| Compound | Space group | Functional | Result |
|---|---|---|---|
| LiLuC2O6 | R-3 | LDA | hole effective mass (harmonic mean over directions) 2.113 m_e |
| ordered AlP0.2As0.8 | I-4 | rev-vdW-DF2 | hole effective mass (harmonic mean over directions) 0.266 m_e |
| Li3TaTe4 | P-43m | mTASK | hole effective mass (harmonic mean over directions) 1.343 m_e |
| Ba6S5Te | C2/m | PBEsol | hole effective mass (harmonic mean over directions) 0.654 m_e; G_H 23.96 GPa; modulus of elasticity (Hill average) 60.57 GPa; Hill-averaged Poisson ratio 0.264; polycrystalline longitudinal sound velocity 4.025 km s⁻¹ |
| CsRb2P | Fm-3m | r²SCAN | hole effective mass (harmonic mean over directions) 0.955 m_e |
| Ga4AlP2Sb3 | Cm | HSE06 | hole effective mass (harmonic mean over directions) 0.158 m_e |
| CdGa2O4 (cadmium gallate) | Imma | r²SCAN | hole effective mass (harmonic mean over directions) 1.224 m_e; max. Γ phonon freq. (computed cell) 688.5 1/cm |
| Ca4Po3S | Pm-3m | MGGAC | hole effective mass (harmonic mean over directions) 0.351 m_e |